Q: What does PBEsol give for a (0001) slab of MnNi₃ (R-3m, no. 166) (10.1 Å thick film)?
A: The magnetic moment is 1.22 μB per atom.

Q: What does PBEsol give for a (110) slab of Sc₂PdAg (Fm-3m, no. 225) (4.7 Å thick film)?
A: The DOS within ~0.2 eV of E_F is 0.987 states/eV per atom.

Task: estimate the PBEsol result for a (10-11) slab of CoPt₂Al₄ (R-3m, no. 166) (10.7 Å thick film).
Answer: DOS within ~0.2 eV of E_F 0.228 states/eV per atom

Q: What does SG4 give for As substituting for Ge (4-fold site) in BaIrGe3 (I4mm) (1 in 15)?
A: The substitutional energy is -0.22 eV.

Task: estimate the HSE06 result for In4AlP3As2 (Cm).
Answer: calculated largest eigenvalue gap in the neighborhood of the Fermi level 1.349 eV and calculated E_gap (HOMO-LUMO) 1.349 eV

Q: What does HSE06 give for a (10-10) slab of VMoP₂ (P-3m1, no. 164) (10.9 Å thick film)?
A: The DOS within ~0.2 eV of E_F is 0.364 states/eV per atom.

Q: What does DD-PBE0 give for an As_{N} center (next to 3 B) in AlB₄N₅ (Imm2, no. 44) (1/25 substitution)?
A: The calculated largest eigenvalue gap in the neighborhood of the Fermi level is 4.389 eV and the calculated E_gap (HOMO-LUMO) is 4.389 eV.

Task: estimate the PBEsol result for a Zr_{Sc} center in ScCu₂O₄ (C2/c, no. 15) (1/4 substitution) (remark: doubtful: it relaxed to a cell whose proportions differ from the given one's by over 8%).
Answer: DOS within ~0.4 eV of E_F 0.396 states/eV per atom, spin polarization near the Fermi level 30.57 %, total magnetic moment per cell 4.434 Bohr magnetons and maximum spin magnetic moment on a single atom 0.351 Bohr magnetons

Task: estimate the PBEsol result for a (110) slab of Ti₂Pd₂GaBi (I-42d, no. 122) (4.3 Å thick film).
Answer: electron affinity (EA) 4.17 eV

Task: estimate the vdW-DF3-opt2 result for CaZnGe (P-6m2, no. 187).
Answer: DOS within ~0.2 eV of E_F 0.268 states/eV per atom

Task: estimate the r²SCAN+D3(BJ) result for a Ga_{In} center (site 2 of 2) in In₂Al₃PAs₄ (R3m, no. 160) (1/8 substitution).
Answer: substitutional energy -0.31 eV

Task: estimate the PBEsol result for SrMg2H6 (P-31m).
Answer: lowest ω_opt(Γ) (< 0 if imaginary) 64.31 cm-1, average ε_∞ 3.796, n_avg (long-wavelength limit, mean over directions) 1.948 and linear birefringence (e-ray index minus o-ray index) -0.052

Q: What does vdW-DF2 give for N substituting for O (next to 2 Ge and 1 Ti) in TiGeO4 (Pmc21) (1 in 16) (remark: doubtful: it includes the strain energy of another functional's geometry)?
A: The substitutional energy is 4.85 eV.

Task: estimate the r²SCAN+SOC result for CsAuF₆ (cesium hexafluoroaurate) (R-3, no. 148).
Answer: calculated minimum direct band gap 2.881 eV

Q: What does OFR2 give for Na₄BaAs₂ (R-3m, no. 166)?
A: The electron band mass is 0.11 m_0.

Task: estimate the DD-r²SCANH result for Mg₂Cd₃HgTe₆ (P-4m2, no. 115).
Answer: calculated largest eigenvalue gap in the neighborhood of the Fermi level 1.840 eV and calculated E_gap (HOMO-LUMO) 1.840 eV

Q: What does PET-OMat-S (machine-learned potential) give for the (100) surface of LaCuAlSi2 (I-4m2) (6.1 Å film)?
A: The surface energy γ is 1.01 J/m^2.

Task: estimate the PBEsol result for a (11-20) slab of Co₃Ni₂ (R-3m, no. 166) (3.7 Å thick film).
Answer: surface energy γ 2.83 J/m^2

Task: estimate the WC result for a Ca_{Sn} center in RuSn₂ (I4/mcm, no. 140) (1/16 substitution).
Answer: DOS within ~0.4 eV of E_F 0.662 states/eV per atom

Q: What does HSE06 give for the (010) surface of Mg2Cd3Se2Te3 (Imm2) (8.9 Å film)?
A: The ionization energy is 6.09 eV.

Q: What does r²SCAN+SOC give for a C_{N} center (site 4 of 4) in ordered Hf₀.₁₂₅Zr₀.₈₇₅N (C2/m, no. 12) (1/24 substitution)?
A: The DOS within ~0.4 eV of E_F is 0.315 states/eV per atom.

Q: What does GAM give for a (010) slab of Zn₃SeTe₂ (Cc, no. 9) (6.3 Å thick film)?
A: The ionization energy is 5.20 eV.

Task: estimate the r2SCAN result for a (010) slab of Ca₃Cu₄Si₂ (C2/m, no. 12) (8.0 Å thick film).
Answer: calculated bandgap 0.00 eV

Q: What does WC give for a (11-20) slab of Nb₄AuAlC₂ (P-6m2, no. 187) (7.8 Å thick film)?
A: The calculated bandgap is 0.00 eV.

Q: What does MS-B86bl give for a (10-10) slab of PtB (platinum monoboride) (P-3m1, no. 164) (8.0 Å thick film)?
A: The DOS within ~0.2 eV of E_F is 0.323 states/eV per atom.

Task: estimate the PET-OMAD-S (machine-learned potential) result for Mg2CdZnSe4 (P3m1).
Answer: bulk modulus B 50 GPa

Task: estimate the r2SCAN result for a Vac_{Ga}⁰ center (site 4 of 4) in In₃Ga₄AlSb₈ (Cm, no. 8) (48-site supercell).
Answer: mean radial displacement of the defect's first coordination shell (positive outward) -0.183 Å and maximum change in position of a host atom 0.267 Å

Task: estimate the PBEsol+D3(BJ) result for a (001) slab of CsAuTe (Pmma, no. 51) (7.3 Å thick film) (remark: doubtful: it includes the strain energy of another functional's geometry).
Answer: surface energy γ 0.28 J/m^2

Q: What does SCAN+rVV10 give for an Ag_{Au}⁰ center in Au₂AgAl (P4/mmm, no. 123) (32-site supercell)?
A: The DOS within ~0.4 eV of E_F is 0.274 states/eV per atom.

Q: What does mTASK give for a (10-10) slab of Mg₂Si (magnesium silicide) (P-62m, no. 189) (6.1 Å thick film)?
A: The work function Φ is 3.61 eV.

Q: What does r2SCAN give for the (10-11) surface of corundum-type V2O3 (R-3c) (4.0 Å film)?
A: The DOS within ~0.2 eV of E_F is 0.251 states/eV per atom, the spin polarization near the Fermi level is 99.32 % and the maximum spin magnetic moment on a single atom is 1.319 Bohr magnetons.

Task: estimate the PBEsol result for Zn₇Ga₃ (P-1, no. 2).
Answer: bulk modulus B 74 GPa